First-principles data

We ran DFT (r2SCAN) on tetragonal AgMgAsO4 (I-4) and found that its high-frequency dielectric constant is 2.86, its lattice contribution to the static dielectric constant is 3.41, its refr. index is 1.69, its birefringence δ is 0.010, its optical reflectivity at photon energies below E_g is 0.066 and its electronic polarizability is 9.90 Å³ per formula unit.

When CB electrons in monoclinic Ba2P7Br (P2_1/m) is calculated with r2SCAN+SOC, the S at carrier concentration 1e+18 cm⁻³ and T = 600 K is -632 μV K⁻¹, the S at carrier concentration 1e+19 cm⁻³ and T = 600 K is -434 μV K⁻¹, the S at carrier concentration 1e+20 cm⁻³ and T = 600 K is -245 μV K⁻¹ and the S at carrier concentration 1e+21 cm⁻³ and T = 600 K is -95 μV K⁻¹.

We ran r2SCAN+SOC on orthorhombic Sr3In5 (Cmcm) (remark: The undoped crystal's own electrons and holes change the coefficient by 10 μV/K or more up to 10²¹ per cm³ at 300 K, up to 10²¹ at 600 K and up to 10²¹ at 900 K, and the second set's often at heavier doping and lower temperature too. Those values hang on the overlap, and on giving electrons and holes the same relaxation time. r2SCAN can close a real gap. HSE06 gives these bands no gap) and found that its intrinsic carrier concentration at 300 K is 2.2e+21 cm⁻³, its intrinsic carrier concentration at 600 K is 2.2e+21 cm⁻³ and its intrinsic carrier concentration at 900 K is 2.2e+21 cm⁻³.

When orthorhombic PbZrO3 (Pba2) is calculated with DFT (r2SCAN), the E above hull is 37 meV/atom, the E_coh per atom is 6.11 eV/atom, the theoretical density is 7.83 g/cm3 and the spin-orbit-corrected formation energy per atom is -2.647 eV/atom. Experimentally, PbZrO3 (Pbam) has a density of 8.3 g/cm³.

When half-Heusler TiPtGe (F-43m) is calculated with DFT (r2SCAN) (remark: signs depend on the cell's orientation), the electrooptic constant r41 is -0.48 pm/V.

When NbS2F2 (P-1) is calculated with r2SCAN+rVV10, the volume is 16.6 Å3/atom.

When free holes in orthorhombic YAlC (Cmcm) is calculated with HSE06+SOC, the (S²σ/τ)_max at T = 300 K is 0.21 ×10¹⁰ W/(m K² s), the (S²σ/τ)_max at T = 600 K is 0.063 ×10¹⁰ W/(m K² s) and the (S²σ/τ)_max at T = 900 K is 0.0046 ×10¹⁰ W/(m K² s).

We ran HSE06+SOC on free holes in tetragonal ordered CuGa0.5Al0.5S2 (I-4) and found that its maximum power factor per unit relaxation time (PF/τ) for Seebeck magnitudes ≥ 100 μV/K at 300 K is 15 ×10¹⁰ W/(m K² s).

When CB electrons in hexagonal LuAuSi (P-6m2) is calculated with HSE06+SOC, the S at carrier concentration 1e+18 cm⁻³ and T = 300 K is -9 μV K⁻¹, the S at carrier concentration 1e+19 cm⁻³ and T = 300 K is -9 μV K⁻¹, the S at carrier concentration 1e+20 cm⁻³ and T = 300 K is -11 μV K⁻¹ and the S at carrier concentration 1e+21 cm⁻³ and T = 300 K is -17 μV K⁻¹.

When tetragonal ordered Hg0.5Cd0.5S (P-4m2) is calculated with r2SCAN+rVV10, the vibrational free energy F_vib at T = 50 K is 28 meV/atom, the vibrational free energy F_vib at T = 100 K is 20 meV/atom, the vibrational free energy F_vib at T = 200 K is -6 meV/atom, the vibrational free energy F_vib at T = 298 K is -43 meV/atom, the vibrational free energy F_vib at T = 600 K is -199 meV/atom and the vibrational free energy F_vib at T = 1000 K is -465 meV/atom.

We ran r2SCAN+SOC on free holes in monoclinic ordered CuBSe1.5S0.5 (C2) and found that its maximum power factor per unit relaxation time (PF/τ) for Seebeck magnitudes ≥ 100 μV/K at 300 K is 4.9 ×10¹⁰ W/(m K² s).

When holes in BaSeO4 (Pnma) is calculated with r2SCAN+SOC (remark: The holes are so heavy that they may hop rather than move in bands, which the calculation assumes), the S at carrier concentration 1e+18 cm⁻³ and T = 900 K is 871 μV K⁻¹, the S at carrier concentration 1e+19 cm⁻³ and T = 900 K is 672 μV K⁻¹, the S at carrier concentration 1e+20 cm⁻³ and T = 900 K is 474 μV K⁻¹ and the S at carrier concentration 1e+21 cm⁻³ and T = 900 K is 277 μV K⁻¹.